Simulation summary

P trapped at a vacancy of Nb in NbSi2 (P6222) (P next to 4 Nb and 9 Si, host Si displaced off the lattice sites) was studied in r²SCAN (remark: not checked against measurements), where its binding energy of interstitial P to the vacancy (positive if they attract, without zero-point energy) equals 2.30 eV and its binding energy of interstitial P to the vacancy (positive if they attract, with zero-point energy) equals 2.32 eV.
Within LAK on r2SCAN geometries, bulk InAs (F-43m) in which 3.12% of the indium sites are occupied by manganese (impurity density 5.6×10²⁰ cm⁻³) (without spin-orbit coupling, r2SCAN+rVV10 cell size and shape kept as before doping, periodically spaced neutral dopants) (remark: not checked against measurements) is found to have a shift of the valence band edge on doping (aligned at the host's cores) of 0.064 eV, a spectral weight kept by the valence band edge of 87 %, a share of the valence band edge on Mn of 6.7 %, a spin splitting of the valence band edge (minority minus majority) of -0.247 eV, a shift of the conduction band edge on doping (aligned at the host's cores) of 0.082 eV and a spectral weight kept by the conduction band edge of 98 %.
a free-standing (101) slab of polar orthorhombic (Pca21) ZrO2 with 6 cation layers (polar along c, each face carrying 3 H2O per 37 Å² cell, with 1 H⁺ fewer on the positive face and 1 more on the negative face) was studied in r2SCAN+rVV10 (remark: not checked against measurements), where its mean bond length of H2O bound to 1 cation (at the polarization's positive face) equals 2.29 Å and its mean Bader charge of H2O bound to 1 cation (at the polarization's positive face) equals -0.01 e.
Within optB88-vdW//rev-vdW-DF2, the reaction SiH2I2* → SiH2I* + I* on Si-terminated tetragonal WSi2(112) precovered with 5.6 I per nm² (1.24 nm² cell) (remark: not checked against measurements; the surface itself rearranges; the layer rearranges into a higher form than its reference, and a lower one may exist; an adsorbed state may be short-lived; the layer has a lower arrangement that the search missed; may include a further rebuilding of the surface) is found to have a reaction energy (each species adsorbed separately) of 0.66 eV.
Within HSE, a dangling bond on a Si atom with two Si-Ge bonds and one Si-Si bond near the interface of a HfO2/SiO2 gate stack on Si0.75Ge0.25(001) pseudomorphically strained to Si (0.6 Å into the Si0.75Ge0.25 from interface 4, the lower (001) face of Si0.75Ge0.25 against SiO2, total charge -1, reaction: Si-H → bare Si + H in a nearby bond) (remark: one path at one site in one model; the bonds that change differ from those named; this method missed its lab check) is found to have a reverse barrier of 0.49 eV.
bulk AlP (F-43m) in which 1.56% of the phosphorus sites are occupied by selenium (impurity density 3.8×10²⁰ cm⁻³) (regularly spaced neutral dopants, constrained to the pristine r2SCAN cell, no SO coupling) was studied in r²SCAN (remark: not checked against measurements), where its Fermi level above the conduction band edge (undoped host with as many electrons in rigid bands) equals 0.234 eV and its density of states at the Fermi level (undoped host with as many electrons in rigid bands) equals 2.7e+21 per eV per cm³.
A Si-on-Hf antisite defect neighboring substitutional P on the Si site in zircon-type HfSiO4 (charge 0, spin 1/2, about C1 symmetry, nucleus: O with 1 Si at 1.62 Å and 1 Hf at 2.18 Å, 2.3 Å from the atom with the most spin) was studied in HSE, where its isotropic ¹⁷O hyperfine coupling a equals -114 MHz, its axial ¹⁷O hyperfine coupling b (A∥ = a + 2b) equals -9.16 MHz, its quadrupole coupling eQVzz/h of ¹⁷O equals 3.36 MHz, its field-gradient asymmetry η equals 0.60, its net spin on the atom (in its Voronoi cell) equals 0.073 electrons and its net s spin on the atom (in its PAW sphere) equals 0.013 electrons.
Within RPBE ΔSCF on r2SCAN+rVV10 geometries, a C atom (in C4H10Ga; bonded to 2 H, C and Ga; one of 2 alike) of reacted GaEt3 (split into C4H10Ga (on Al) and C2H5 (on Al)) on pristine Al(111) (adsorbate coverage of 0.91 per nm²) (remark: not checked against measurements; other products may be lower) is found to have a core-level C 1s binding-energy shift (relative to C bonded to 2 H, C and Ga in gaseous GaEt3, after adding the adsorbate-free surface's work function) of -1.88 eV.
Within r2SCAN ΔSCF, substitutional Y on the Hf site neighboring substitutional Si on the Hf site in monoclinic HfO2 (charge -1, atom: Y with 7 O at 2.13 to 2.38 Å, part of the defect) (remark: such values missed their lab check, which had only other elements) is found to have a core-level Y 3d binding-energy shift (relative to Y on Hf's site at charge -1) of 0.44 eV, an initial-state part of the Y 3d shift (relative to Y on Hf's site at charge -1) of 0.43 eV and a final-state (screening) part of the Y 3d shift (relative to Y on Hf's site at charge -1) of 0.01 eV.
polar orthorhombic (Pca21) Hf0.5Zr0.5O2 with Gd on 6.25% of the cation sites and compensating vacancies on 1.56% of the O sites (Hf15Zr15Gd2O63 SQS (one configuration), (001) film strained biaxially by +2%, collective polarization reversal with role reversal of polar and spacer layers) was studied in DFT-LDA (remark: not checked against measurements), where its energy of the reversed state relative to the start, with the dopants left in place equals 13.0 meV per formula unit and its spontaneous polarization (half the charge switched along c) equals 45.2 μC/cm².
Within r²SCAN, W on Hf's site next to Y on Zr's site in HfZrO4 (Pc) (an ordered alloy, in its lowest form at each charge) (remark: not checked against measurements) is found to have a lowest principal value of the elastic dipole (positive if it expands the crystal) (charge +1, Fermi level at the valence band top) of -0.5 eV, a middle principal value of the elastic dipole (positive if it expands the crystal) (charge +1, Fermi level at the valence band top) of 3.0 eV and a highest principal value of the elastic dipole (positive if it expands the crystal) (charge +1, Fermi level at the valence band top) of 7.8 eV.
An O atom (bonded to 1 In and 2 Ga; 2.72 Å from the defect) at an O vacancy with one H 2.5 Å away (charge -1; as H on metal; the missing O was bonded to 3 In; the metals nearest to the vacant site are In at 1.6 Å, In at 1.9 Å, In at 2.2 Å, Ga at 3.2 Å and In at 3.5 Å) in a-In-Ga-O (cation ratio In:Ga = 1:1) was studied in HSE06 on r2SCAN geometries (remark: such values missed their lab check; a learned potential made the glass; metals trap two of the electrons, and in HSE06 such forms are almost never as stable as charge +1), where its quadrupole coupling C_Q of ¹⁷O equals 6.69 MHz.
Within HSE06 at r2SCAN's lattice, substitutional N on the O site neighboring substitutional C on the O site in β-Ga2O3 (charge state +1, 3-fold coordinated O site, C1 symmetry) is found to have a bond length C-N (at the defect) of 1.296 Å.
Within r²SCAN, an O atom (bonded to 3 In; 3.05 Å from the defect) at an O vacancy (charge +2; the missing O was bonded to 2 In and 2 Ga; nearest metals Ga at 2.0 Å, Ga at 2.1 Å, In at 2.6 Å, In at 2.7 Å and In at 3.6 Å) in a-In-Ga-O (cation ratio In:Ga = 3:1) (remark: not checked against measurements; a learned potential made the glass; without the cell's charged background, about 0.2 eV higher per unit of positive charge; with the core hole its sign may differ) is found to have an initial-state O 1s binding-energy shift (relative to its element's mean in the defect-free film) of -0.79 eV and an initial-state O 1s binding-energy shift (relative to the same atom without the defect) of 0.17 eV.
An O atom (bonded to 2 In and 1 Ga; to 3 In and 1 Ga without the defect; 3.43 Å from the defect) at interstitial H (charge -1; as a hydroxyl; nearest metals Zn at 2.6 Å, In at 2.7 Å, Ga at 2.8 Å, Zn at 2.8 Å and In at 2.8 Å) in non-crystalline In–Ga–Zn oxide with [In]:[Ga]:[Zn] = 5:1:6 was studied in HSE06 on r2SCAN geometries (remark: such values missed their lab check; a learned potential made the glass; it may ionize in a larger cell; metals trap two of the electrons, and in HSE06 such forms are almost never as stable as charge +1), where its quadrupole coupling C_Q of ¹⁷O equals 4.52 MHz.
the reaction Rh(cod)(Cp)* → Rh(cyclo[CCH2CH2CHCHCH2CH2CH])(Cp)* + H* on Rh(211) precovered with 7.9 NH per nm² (1.78 nm² cell, cod: 1,5-cyclooctadiene) was studied in rev-vdW-DF2, where its C-H distance in the transition state (breaking bond) equals 1.78 Å, its magnitude of the transition state's imaginary frequency (rigid slab) equals 785 cm-1, its net Bader charge on the adsorbate in the transition state equals -0.11 e and its zero-point correction to the forward barrier equals -0.15 eV.